First-principles data

ferroelectric orthorhombic hafnium oxide, Ta_Hf, total magnetic moment 1 μB for q = 0 and 2 μB for q = -1; DFT-HSE06 (remark: such values missed their lab check); FWHM at 0 K of the luminescence from hole capture by a centre of charge -1 0.54 eV